| Formula | Symmetry | Functional | Remark | Enthalpy of mixing ΔH_mix from the Cmc21 end members Ga2AlP3 and Ga2AlAs3 [meV atom⁻¹] |
|---|---|---|---|---|
| Ga2AlAs2P | Cm | optB88-vdW | doubtful: it includes the strain energy of another functional's geometry | 7.441 |